Compound & Symmetry & Method & Colour CIELAB (L*) & Colour CIELAB (a*) & Colour CIELAB (b*) & Colour CIELAB (C*) \\
\hline
Ag5Ga7 & C2/m & DFT (r2SCAN) & 90 & 1 & 0.00 & 1 \\
La$_{3}$N$_{6}$NbY$_{2}$ & C2/m, no. 12 & DFT (r2SCAN) & 54 & -9 & -5 & 10 \\
NbNi$_{2}$SeTe & Pnma, no. 62 & r2SCAN+rVV10 & 74 & 4 & 0.00 & 4 \\
TiMnFe2 & P4/mmm & DFT (r2SCAN) & 78 & 1 & -1 & 1 \\
GeV$_{6}$W & Pm$\bar{3}$, no. 200 & DFT (r2SCAN) & 82 & 1 & 4 & 4 \\
Al$_{2}$BaMg$_{10}$ & Fmmm, no. 69 & DFT (r2SCAN) & 91 & 0.00 & 0.00 & 0.00 \\
Nb$_{3}$SnTi$_{4}$ & P4/mmm, no. 123 & DFT (r2SCAN) & 79 & 2 & 5 & 5 \\
Mg$_{6}$NSb$_{2}$ & Fm$\bar{3}$m, no. 225 & DFT (r2SCAN) & 73 & 8 & -4 & 9 \\
Cu$_{5}$GePt$_{2}$ & Pbam, no. 55 & DFT (r2SCAN) & 81 & 2 & 4 & 5 \\
Zr2PdAl6 & P-3m1 & DFT (r2SCAN) & 79 & 2 & 2 & 2 \\
CuGaPd$_{2}$ & P4/mmm, no. 123 & DFT (r2SCAN) & 82 & 0.00 & 5 & 5 \\
CSn$_{2}$Ti$_{6}$ & Fm$\bar{3}$m, no. 225 & DFT (r2SCAN) & 77 & -7 & 6 & 9 \\
B$_{2}$MnW$_{2}$ & Immm, no. 71 & DFT (r2SCAN) & 79 & 1 & 5 & 6 \\
fcc erbium trihydride & - & DFT (r2SCAN) & 69 & 2 & 1 & 3 \\
NbRu$_{5}$Ti$_{4}$ & P4/mmm, no. 123 & DFT (r2SCAN) & 81 & 0.00 & -4 & 4 \\
AlGaSrZn$_{2}$ & I4mm, no. 107 & DFT (r2SCAN) & 78 & -7 & 2 & 7 \\
HfCuSi & Pnma & DFT (r2SCAN) & 76 & -2 & 4 & 4 \\
YFeGe & I4/mmm & DFT (r2SCAN) & 71 & -1 & 3 & 3 \\
Au$_{4}$LaMgSn$_{2}$ & R$\bar{3}$m, no. 166 & DFT (r2SCAN) & 82 & 2 & 4 & 4 \\
In$_{5}$IrSc & P4/mmm, no. 123 & DFT (r2SCAN) & 79 & 3 & 2 & 4 \\
AgCa$_{6}$Pd & I4/mmm, no. 139 & DFT (r2SCAN) & 88 & -2 & 17 & 17 \\
In$_{5}$IrSr & P4/mmm, no. 123 & DFT (r2SCAN) & 83 & 0.00 & 2 & 2 \\
Pb$_{3}$SbZr$_{5}$ & P6$_{3}$/mcm, no. 193 & DFT (r2SCAN) & 72 & 4 & -3 & 5 \\
Sr3Rh7Sn2 & R-3m & DFT (r2SCAN) & 81 & 1 & 5 & 5 \\